{"compound": "initially bare Si(100), with buckled dimers (p(2×2)), then modified (added H: 10.2 per nm²)", "system": "recoil ejection of SiH2 from the surface, kick along the outward normal to the group SiH2 as a whole, which has 2 Si-Si bonds to the surface and whose Si lies 1.27 Å below the highest atom, 1.18 nm² cell at 0 K, one trajectory after a recoil of 6.548 eV", "method": "r2SCAN molecular dynamics", "peak restoring force on the SiH2 group [eV/Å]": 3.63, "outward normal displacement Δz of SiH2 at the force maximum [angstrom]": 0.97, "θ of ejected SiH2 (from the normal, on clearing the surface) [degrees]": 17, "lateral KE of the ejected SiH2 as it comes clear [eV]": 0.01, "E_kin (rot. + vib.) of the outgoing SiH2 as it escapes the surface [eV]": 0.06, "kinetic energy in the slab upon escape of the SiH2 species [eV]": 0.72}